First-principles data

With PBEsol ΔSCF on r2SCAN+rVV10 geometries, we obtain for a C atom (in C5H5Ru; bonded to H, 2 C and Ru; one of 5 alike) of the adsorbed product of the step O-H* + RuCp2 → O-Ru(C5H5)* + CpH on α-cristobalite SiO2(101) surface with 4.9 single silanol groups per nm² (coverage 0.61 × 10¹⁴ cm⁻²) (remark: its lab check passed, but had no case like this; the product may have lower forms) a binding energy Eb of the carbon 1s level with respect to the vacuum level of the surface without adsorbates (calibrated to one measured line) of 290.70 eV.